* orthorhombic Sr₄HgSi (space group Pmn2₁, No. 31): DFT (r2SCAN) largest atom-resolved magnetic moment 0.20 Bohr magnetons, saturation magnetic polarisation J_s 0.00 T, Fermi-level spin polarization magnitude 0.00 %, ferromagnetic stabilization energy relative to the lowest competing magnetic order -40 meV per magnetic atom
* CsMgI3 (space group P63/mmc): r²SCAN+rVV10 cell volume per atom 40 Å3/atom
* Sc7ZrO4 (space group P1): DFT (r2SCAN) cell volume per atom 16 Å3/atom
* InWO4 (space group P-3m1): DFT (r2SCAN) elastic shear modulus 17 GPa, Young's modulus (Y) 45 GPa
* trigonal YHfONTe (space group P-3m1, No. 164): DFT (r2SCAN) cell volume per atom 18 Å3/atom
* tetragonal Na₂As (space group I4/mcm, No. 140): DFT (r2SCAN) net magnetic moment μ 0.0 μ_B/atom
* tetragonal YAg₃OBr₄ (space group P4/nmm, No. 129): DFT (r2SCAN) crystal density 5.99 g/cc, energy relative to the most stable decomposition products 19 meV per atom, atomisation energy per atom 3.68 eV atom⁻¹
* rhombohedral Y₆SbS₆ (space group R-3, No. 148): DFT (r2SCAN) bulk modulus B 73 GPa
* trigonal K₂LiCoH₆ (space group P-3m1, No. 164): r²SCAN+rVV10 net magnetic moment μ 0.0 μ_B/atom
* tetragonal Ni₄MnO₅ (space group I4/m, No. 87): r²SCAN+U cell volume per atom 9 Å3/atom
* hexagonal Mg₃InB₄ (space group P-6m2, No. 187), spin-orbit: if heavy: anisotropic Eliashberg theory in r²SCAN anisotropic Eliashberg T_c (r2SCAN, with any spin-orbit correction) 9.2 K
* ZnO (space group P42/mnm), temperature: 300: Boltzmann equation in PET-MAD, on a structure that the potential relaxed and DFT didn't mean phonon thermal conductivity κ_ph at room temperature from the Peierls-Boltzmann equation with a learned interatomic potential 28.46 W m-1 K-1, lattice thermal conductivity along the most conductive direction at room temperature from the Boltzmann transport equation with a machine-learned potential 33.30 W m-1 K-1, Boltzmann-transport lattice thermal conductivity κ_l along the poorest-conducting direction at room temperature from a machine-learned force field 26.05 W m-1 K-1, ratio of largest to smallest principal lattice thermal conductivity at room temperature from the phonon Boltzmann equation with a machine-learnt potential 1.28, κ_L,avg (300 K, isotopically pure, BTE, MLIP) 30.57 W m-1 K-1, MLIP-predicted mean relative line width of the phonon modes at room temperature from the Peierls-Boltzmann equation 1.40 % [observed: ZnO (P63mc): thermal conductivity 0.6 W/(cm K), or 60 W/(m K)]
* cubic LiTaOsSi (space group F-43m, No. 216): hybrid DFT (HSE06) net magnetic moment μ 0.0 μ_B/atom
* orthorhombic Ti₃W₂ReSi₁₂ (space group C222, No. 21), gap: HSE06, wavelength: 365, period: 100, width: 30, height: 135: Meep, on r²SCAN wire-grid extinction ratio (ER) at λ = 365 nm 56.9 dB, wire-grid polarizer transmittance at 365 nm 61 %
* rhombohedral GaSn₂VO₆ (space group R3, No. 146): DFT (r2SCAN) (remark: the magnetic order is undecided) net magnetic moment μ 0.2 μ_B/atom
* orthorhombic Ca₂Te₅Cl₂ (space group Cmcm, No. 63): rev-vdW-DF2 cell volume per atom 29 Å3/atom
* cubic VCrAl₂ (space group Fm-3m, No. 225): r²SCAN, Reuss's bound at 300 K B_R (300 K, r2SCAN) 108.5 GPa
* orthorhombic Sc₃GeTe₂ (space group Immm, No. 71), spin-orbit: if heavy: the Boltzmann equation for a metal (on r²SCAN's electron-phonon coupling, with PBEsol's spin-orbit correction) phonon-limited electrical resistivity at room temperature (r2SCAN, including any spin-orbit correction) 26.51 micro-ohm cm, minimum over directions of the phonon-limited resistivity ρ at room temperature (r2SCAN, with SOC correction if any) 23.20 micro-ohm cm, ratio of worst-direction to best-direction resistivity in r2SCAN, after any SOC correction 1.40, r2SCAN electron mean free path at room temperature, including any spin-orbit correction 8.6 nm, electron momentum relaxation time at room temperature (Drude model) 15.8 fs, r2SCAN square-wire resistivity ρ (w = 8 nm, T = 300 K, any SOC correction included) 36.1 micro-ohm cm
* rhombohedral Si₄BC₄P (space group R3m, No. 160): DFT (r2SCAN) crystal density 3.17 g/cc, energy relative to the most stable decomposition products 63 meV per atom, atomisation energy per atom 6.14 eV atom⁻¹
* orthorhombic YCuO₂ (space group Pnnm, No. 58), temperature: 300: Boltzmann equation in the hybrid HSE06 orientation-averaged phonon thermal conductivity at room temperature calculated with the HSE06 hybrid functional 5.8 W m-1 K-1, smallest eigenvalue of κ_lat (HSE06, phonon BTE, T = 300 K) 4.92 W m-1 K-1, ratio of largest to smallest principal lattice thermal conductivity at room temperature from the phonon Boltzmann equation at the HSE06 level 1.30, mean relative phonon linewidth at room temperature (BTE, HSE06) 3.04 %, fractional contribution of the wave-like channel to κ_ph at room temperature (BTE, HSE06 force constants) 4.69 %
* rhombohedral Ge₄O₃F₉ (space group R3, No. 146): r²SCAN+rVV10 elastic shear modulus 38 GPa, Young's modulus (Y) 92 GPa
* YSbS3 (space group Pnma): HSE06+D3 calculated minimum direct energy gap 1.89 eV, crystal density 4.73 g/cc, energy relative to the most stable decomposition products 45 meV per atom
* trigonal ordered Mg₂.₅Zn₀.₅Sb₂ (space group P3m1, No. 156), temperature: 300, bands: hse06, carriers: electrons, doping: 19: strained cells' stresses (r²SCAN) longitudinal elastic constant supplied to AMSET 77 GPa
* orthorhombic Mg₂TiS₄ (space group Cmmm, No. 65): rev-vdW-DF2 cell volume per atom 19 Å3/atom